First-principles data

HSE06 run on HfZrO₄ in #7, Vac(Zr)–Vac(O), on the O site with 2 Hf + 2 Zr neighbours at a mean 2.19 Å, net spin 0 μB at charge +2 and 1 μB at charge +1, in a metastable form at charge +1 (remark: a lower electronic state was found; one vibration describes it poorly; the host also self-traps holes; from an extrapolated curve; such barriers missed their lab check, and real ones can be far lower) finished: activation barrier for capture of a hole at charge +1, Marcus model = 0.30 eV
HISS run on 4H-SiC, Vac(C)–O(C), on the hexagonal site of C and the quasi-cubic site of C, net spin 0 μB at charge +2 and 1 μB at charge +1 (remark: such barriers missed their lab check, and real ones can be far lower) finished: non-radiative electron-capture barrier by Marcus theory, starting from charge state +2 = 0.86 eV, classical hole trapping barrier from configuration-coordinate potential energy curves, defect charge +1 before capture = 0.55 eV, activation barrier for capture of a hole at charge +1, Marcus model = 0.38 eV
DD-r2SCAN run on β-Ga₂O₃, Vac(O)–Li(Ga), on the Ga site with 4 O neighbours at a mean 1.84 Å and the O site with 3 Ga neighbours at a mean 1.91 Å, net spin 2 μB at charge +2 and 1 μB at charge +1 (remark: such barriers missed their lab check, and real ones can be far lower) finished: non-radiative electron-capture barrier by Marcus theory, starting from charge state +2 = 1.36 eV
HSE06 run on ZB GaAs, Vac(As)–O(As), net spin 0 μB at charge +2 and 1 μB at charge +1, in a metastable form at charge +2 (remark: one charge is never the lowest (negative U); one vibration describes it poorly; such barriers missed their lab check, and real ones can be far lower) finished: non-radiative electron-capture barrier by Marcus theory, starting from charge state +2 = 0.10 eV, classical hole trapping barrier from configuration-coordinate potential energy curves, defect charge +1 before capture = 0.01 eV, activation barrier for capture of a hole at charge +1, Marcus model = 0.00 eV